{"formula": "isolated neutral B–Mn diatomic system", "case": "lowest electronic state found, head-on collision, by centre-of-mass energy", "xc": "scalar-relativistic r²SCAN", "remark": "not checked against measurements", "internuclear separation at closest approach for E = 1000 eV [Å]": 0.3113, "internuclear separation at closest approach for E = 3000 eV [Å]": 0.1898}
{"formula": "an isolated pair of neutral K and Hg atoms", "case": "lowest electronic state found, head-on collision, by centre-of-mass energy", "xc": "scalar-relativistic Hartree-Fock", "remark": "not checked against measurements", "internuclear separation at closest approach for E = 1000 eV [Å]": 0.633, "internuclear separation at closest approach for E = 3000 eV [Å]": 0.4447}
{"formula": "isolated neutral Kr–Tl diatomic system", "case": "lowest electronic state found, head-on collision, by centre-of-mass energy", "xc": "scalar-relativistic MP2", "remark": "not checked against measurements", "internuclear separation at closest approach for E = 300 eV [Å]": 0.970, "internuclear separation at closest approach for E = 1000 eV [Å]": 0.718, "internuclear separation at closest approach for E = 3000 eV [Å]": 0.522}
{"formula": "Sr–Sr pair (neutral atoms, isolated)", "case": "lowest electronic state found, head-on collision, by centre-of-mass energy", "xc": "scalar-relativistic ωB97M-V", "remark": "not checked against measurements", "internuclear separation at closest approach for E = 1 eV [Å]": 3.276, "internuclear separation at closest approach for E = 3 eV [Å]": 2.612, "internuclear separation at closest approach for E = 10 eV [Å]": 1.953, "internuclear separation at closest approach for E = 30 eV [Å]": 1.570, "internuclear separation at closest approach for E = 100 eV [Å]": 1.204, "internuclear separation at closest approach for E = 300 eV [Å]": 0.906}
{"formula": "an isolated pair of neutral Se and Pt atoms", "case": "lowest electronic state found, head-on collision, by centre-of-mass energy", "xc": "scalar-relativistic LDA", "remark": "not checked against measurements; lacks spin-orbit coupling, which matters here", "internuclear separation at closest approach for E = 1 eV [Å]": 1.686, "internuclear separation at closest approach for E = 3 eV [Å]": 1.643, "internuclear separation at closest approach for E = 10 eV [Å]": 1.536, "internuclear separation at closest approach for E = 30 eV [Å]": 1.374, "internuclear separation at closest approach for E = 100 eV [Å]": 1.147}
{"formula": "isolated neutral B–Kr diatomic system", "case": "lowest electronic state found, head-on collision, by centre-of-mass energy", "xc": "scalar-relativistic ωB97M-V", "remark": "not checked against measurements", "internuclear separation at closest approach for E = 1000 eV [Å]": 0.3647, "internuclear separation at closest approach for E = 3000 eV [Å]": 0.2177}
{"formula": "isolated neutral Lu–Au diatomic system", "case": "lowest electronic state found, head-on collision, by centre-of-mass energy", "xc": "scalar-relativistic CCSD(T)", "remark": "not checked against measurements", "internuclear separation at closest approach for E = 1 eV [Å]": 1.935, "internuclear separation at closest approach for E = 3 eV [Å]": 1.860, "internuclear separation at closest approach for E = 10 eV [Å]": 1.699, "internuclear separation at closest approach for E = 30 eV [Å]": 1.488, "internuclear separation at closest approach for E = 100 eV [Å]": 1.226, "internuclear separation at closest approach for E = 300 eV [Å]": 0.994}
{"formula": "isolated neutral P–Rb diatomic system", "case": "lowest electronic state found, head-on collision, by centre-of-mass energy", "xc": "scalar-relativistic MP2", "remark": "not checked against measurements", "internuclear separation at closest approach for E = 1 eV [Å]": 2.266, "internuclear separation at closest approach for E = 3 eV [Å]": 1.959, "internuclear separation at closest approach for E = 10 eV [Å]": 1.620, "internuclear separation at closest approach for E = 30 eV [Å]": 1.341, "internuclear separation at closest approach for E = 100 eV [Å]": 1.044, "internuclear separation at closest approach for E = 300 eV [Å]": 0.761}
{"formula": "isolated neutral Te–W diatomic system", "case": "lowest electronic state found, head-on collision, by centre-of-mass energy", "xc": "scalar-relativistic Hartree-Fock", "remark": "not checked against measurements; lacks spin-orbit coupling, which matters here", "internuclear separation at closest approach for E = 1 eV [Å]": 2.165, "internuclear separation at closest approach for E = 3 eV [Å]": 2.043, "internuclear separation at closest approach for E = 10 eV [Å]": 1.833, "internuclear separation at closest approach for E = 30 eV [Å]": 1.586, "internuclear separation at closest approach for E = 100 eV [Å]": 1.279, "internuclear separation at closest approach for E = 300 eV [Å]": 1.006}
{"formula": "isolated neutral Cu–Pd diatomic system", "case": "lowest electronic state found, head-on collision, by centre-of-mass energy", "xc": "scalar-relativistic LDA", "remark": "not checked against measurements", "internuclear separation at closest approach for E = 1000 eV [Å]": 0.610, "internuclear separation at closest approach for E = 3000 eV [Å]": 0.4396}
{"formula": "isolated neutral C–Ta diatomic system", "case": "lowest electronic state found, head-on collision, by centre-of-mass energy", "xc": "scalar-relativistic MP2", "remark": "not checked against measurements", "internuclear separation at closest approach for E = 300 eV [Å]": 0.636, "internuclear separation at closest approach for E = 1000 eV [Å]": 0.4366, "internuclear separation at closest approach for E = 3000 eV [Å]": 0.2902}
{"formula": "isolated neutral Ti–Xe diatomic system", "case": "lowest electronic state found, head-on collision, by centre-of-mass energy", "xc": "scalar-relativistic CCSD(T)", "remark": "not checked against measurements", "internuclear separation at closest approach for E = 1 eV [Å]": 2.563, "internuclear separation at closest approach for E = 30 eV [Å]": 1.505, "internuclear separation at closest approach for E = 100 eV [Å]": 1.164, "internuclear separation at closest approach for E = 300 eV [Å]": 0.881, "internuclear separation at closest approach for E = 1000 eV [Å]": 0.616, "internuclear separation at closest approach for E = 3000 eV [Å]": 0.4308}